IrCo7Ni2 [C2/m] was studied in LDA, where its density of states within about 0.2 eV of the Fermi energy equals 1.307 states/eV per atom, its degree of spin polarisation around E<sub>F</sub> equals -44.01 % and its maximum site-projected spin moment equals 1.657 μ_B.
W incorporated on the Sc sublattice (WSc) (8-fold site) in Sc<sub>3</sub>Pd<sub>4</sub>Ag [R-3m, #166] (substitution level 1/12) was studied in r²SCAN+SOC, where its density of states within about 0.4 eV of the Fermi energy equals 0.586 states/eV per atom.